Calculated properties

## hexagonal yttrium sulfofluoride, vacancy on the fluorine sublattice, Wyckoff 2d, x = 1/3, y = 2/3, z = 0.75
r2SCAN with HSE06 band edges results
remark: The perfect crystal gains by a distortion that a defect or a carrier set off in another calculation, so it is probably unstable at 0 K, and these numbers are for the undistorted form
E(0/+) - E_VBM: 3.53 eV
E_CBM - E(0/+): 0.05 eV